ωB97M-V//ωB97X-D3(BJ) run on ion-pair production in the gas phase (e + BClI → BI⁺ + Cl⁻ + e) (remark: not checked against measurements) finished: thermochemical threshold at 0 K = 9.37 eV